Calculated properties

At the r2SCAN+rVV10 level, the strontium gallium iodide SrGa2I4 [C2/m] shows a largest Brillouin figure n⁷p²/ρv of 6187.6 10⁻⁹ m² s/kg, a change of the mean refractive index with pressure of 122.81 10⁻³ per GPa, a largest stress-optic coefficient of 123.32 per TPa and a largest acousto-optic figure of merit for longitudinal sound of 549.6 10⁻¹⁵ s³/kg. At the r2SCAN+rVV10 level, the cesium magnesium arsenide CsMgAs [P4/nmm] shows a largest Brillouin figure n⁷p²/ρv of 409.7 10⁻⁹ m² s/kg, a change of the mean refractive index with pressure of 15.62 10⁻³ per GPa, a largest stress-optic coefficient of 22.22 per TPa and a largest acousto-optic figure of merit for longitudinal sound of 50.1 10⁻¹⁵ s³/kg. According to r2SCAN+rVV10, ReSi2O3(PO4)3 [P-1] has a largest Brillouin figure n⁷p²/ρv of 190.2 10⁻⁹ m² s/kg, a change of the mean refractive index with pressure of 11.55 10⁻³ per GPa, a largest stress-optic coefficient of 6.6 per TPa and a largest acousto-optic figure of merit for longitudinal sound of 7.70 10⁻¹⁵ s³/kg. At the r2SCAN+rVV10 level, Cs2NaAsBr6 [Fm-3m] shows a largest Brillouin figure n⁷p²/ρv of 320.9 10⁻⁹ m² s/kg, a change of the mean refractive index with pressure of 29.89 10⁻³ per GPa, a largest stress-optic coefficient of 24.47 per TPa and a largest acousto-optic figure of merit for longitudinal sound of 36 10⁻¹⁵ s³/kg. According to r2SCAN+rVV10, Cs2GeBrCl3 [Cm] has a largest Brillouin figure n⁷p²/ρv of 4419.4 10⁻⁹ m² s/kg, a change of the mean refractive index with pressure of 91.28 10⁻³ per GPa, a largest stress-optic coefficient of 82.37 per TPa and a largest acousto-optic figure of merit for longitudinal sound of 343.5 10⁻¹⁵ s³/kg.